Calculated properties

[HSE06] monoclinic Ca8Mn8VSi7O32 in Cm (remark: the magnetic order is undecided): net spin moment = 0.02 Bohr magnetons per atom
[PBEsol] monoclinic Ta5NbC6 in C2/m: net spin moment = 0.00 Bohr magnetons per atom
[r2SCAN] LiSi3P3 in Pmc21: net spin moment = 0.00 Bohr magnetons per atom
[r2SCAN] Ba3SnS4 in Pm-3m: net spin moment = 0.00 Bohr magnetons per atom
[HSE06] monoclinic YAg2Ga2Al7S16 in C2: net spin moment = 0.00 Bohr magnetons per atom
[r2SCAN] orthorhombic Pd3CuGa in Cmcm: net spin moment = 0.00 Bohr magnetons per atom
[HSE06] rhombohedral SrNi4O8 in R-3m: net spin moment = 0.00 Bohr magnetons per atom
[r2SCAN+rVV10] hexagonal Ta3MoS8 in P63/mmc (remark: the magnetic order is undecided): net spin moment = 0.00 Bohr magnetons per atom
[r2SCAN+rVV10] rhombohedral Ta4C3 in R3m: net spin moment = 0.00 Bohr magnetons per atom
[r2SCAN] tetragonal Sc2MgCu3 in P4/mmm: net spin moment = 0.00 Bohr magnetons per atom
[r2SCAN+rVV10] Sb5Se8 in F-43m: net spin moment = 0.00 Bohr magnetons per atom
[r2SCAN] hexagonal TbLu in P-6m2 (remark: 4f moments left out): net spin moment = 0.58 Bohr magnetons per atom
[r2SCAN] tetragonal Ni31In in I4/mmm: net spin moment = 0.69 Bohr magnetons per atom
[r2SCAN] LaAsTe in Pnma: net spin moment = 0.00 Bohr magnetons per atom
[PBEsol] monoclinic Zr5NbC5 in C2/m: net spin moment = 0.00 Bohr magnetons per atom
[r2SCAN] orthorhombic LiO2: net spin moment = 0.00 Bohr magnetons per atom
[r2SCAN] monoclinic Co2PdNb4S12 in C2/m: net spin moment = 0.00 Bohr magnetons per atom
[HSE06+D3] rhombohedral ordered Hg0.2Cd0.8Se in R3m: net spin moment = 0.00 Bohr magnetons per atom
[r2SCAN+rVV10] monoclinic In7CrAs8S32 in C2 (remark: the magnetic order is undecided): net spin moment = 0.06 Bohr magnetons per atom
[r2SCAN] Ti4GaN2 in P63/mmc: net spin moment = 0.00 Bohr magnetons per atom
[r2SCAN] β-NiAs2: net spin moment = 0.00 Bohr magnetons per atom
[r2SCAN+U] rhombohedral CaTiMo(PO4)3 in R3c: net spin moment = 0.00 Bohr magnetons per atom
[HSEsol] monoclinic Ca8Y7Bi8SbSe32 in C2/m: net spin moment = 0.00 Bohr magnetons per atom
[HSE06+D3] Cs2CeO3 in Cmc21: net spin moment = 0.00 Bohr magnetons per atom
[r2SCAN] trigonal Rb3ScV2O8 in P-3m1: net spin moment = 0.00 Bohr magnetons per atom
[r2SCAN+rVV10] HoAuTeS in P3m1 (remark: 4f moments left out): net spin moment = 0.00 Bohr magnetons per atom
[r2SCAN+rVV10] monoclinic TeSe6Cl2 in C2/c: net spin moment = 0.00 Bohr magnetons per atom
[r2SCAN] MgNb2Ru3 in P-3m1: net spin moment = 0.00 Bohr magnetons per atom
[r2SCAN+rVV10] monoclinic Zn2InPN4 in Pc: net spin moment = 0.00 Bohr magnetons per atom
[r2SCAN] monoclinic Sr2Rh2Sb in C2/c: net spin moment = 0.00 Bohr magnetons per atom
[r2SCAN] tetragonal LuPt2Si2 in I4/mmm: net spin moment = 0.00 Bohr magnetons per atom
[r2SCAN] ScCuGe in Pnma: net spin moment = 0.00 Bohr magnetons per atom